DFT results

Within r2SCAN+rVV10, the reaction Al-N + NH3 → Al-NH2 + H-N of one molecule with one Al-N bond in glassy AlN (at one 1.86 Å bond picked for a low product, with the attacked Al bonded to 4 N, and the leaving N to 4 Al at angles of 94°, 101° and 139° to the bond, in the product) (remark: a learned potential made the glass; other bonds change too; the attacked bond doesn't fully break) is found to have a separation between the Al under attack and the departing N of 1.94 Å, a distance from the molecule-derived N to the attacked Al site of 1.95 Å, a N(molecule)–H(transferred) distance of 3.57 Å and a distance between the leaving N and the transferred H of 1.03 Å.